Calculated properties

Q: What does r2SCAN meta-GGA give for In$_2$Cu$_7$FeMg$_2$ (P2$_1$) (intermediate defect pair)?
A: The shortest distance between the two Fe atoms is 4.288 Å.

Task: estimate the optB88-vdW result for the (100) ordered Cd$_{0.2}$Hg$_{0.8}$S$_{0.2}$Se$_{0.8}$ surface (Imm2) (film thickness 8.6 Å).
Answer: electron affinity 4.78 eV

Task: estimate the r2SCAN meta-GGA result for Al$_8$Ni$_4$RhCo (P2/m).
Answer: volume 13.1 Å³/atom

Task: estimate the r2SCAN+D3(BJ) result for PtIrSnO$_6$ (Cm).
Answer: density 9.127 g/cm³, mean distance to the nearest neighbour 2.033 Å, lattice constant a 12.39 Å, lattice constant b 3.169 Å, lattice constant c 5.582 Å and β of the conventional cell 91.67 °